According to MACE-MPA-0 (machine-learned potential), rhombohedral Pb4CdSTe4 (space group No. 166) (+3% uniaxial strain along [1-100]) has a mean atomic volume of 32.7 A^3/atom.
According to MS1, rhombohedral RbK4AuP2 (space group No. 166) has a mean atomic volume of 31.4 A^3/atom.
At the r2SCAN meta-GGA level, tetragonal MnZn2CoSe4 (space group No. 111) shows a mean atomic volume of 23.2 A^3/atom.
According to HSE12, rhombohedral CaTiSb2 (space group No. 160) has a mean atomic volume of 26.4 A^3/atom.
According to r2SCAN meta-GGA, Al2NP (space group Pmm2) has a mean atomic volume of 14.7 A^3/atom.
According to PET-OMat-S (machine-learned potential), orthorhombic YCoAl2 (space group No. 63) (+1% uniaxial strain along [100]) has a mean atomic volume of 17.8 A^3/atom.
At the PET-OMAD-S (machine-learned potential) level, CsScSe2 (space group P-3m1) shows a mean atomic volume of 28.3 A^3/atom.
At the r2SCAN meta-GGA level, Ti5VNiPd (space group Pmm2) (+1.5% biaxial strain in the (100) plane) shows a mean atomic volume of 15.3 A^3/atom.
At the HSE06 hybrid DFT level, Ta5Pt2 (space group I4/mmm) shows a mean atomic volume of 17.3 A^3/atom.
At the PET-MAD-S 1.6 (machine-learned potential) level, monoclinic Ga2S2Te (space group No. 9) (+3% uniaxial strain along [100]) shows a mean atomic volume of 26.3 A^3/atom.
According to HSE06 hybrid DFT, tetragonal CaNiMnGe2 (space group No. 119) has a mean atomic volume of 17.9 A^3/atom.
At the HSE06 hybrid DFT level, RbAlPH (space group P63mc) (-3% biaxial strain in the (0001) plane) shows a mean atomic volume of 20.9 A^3/atom.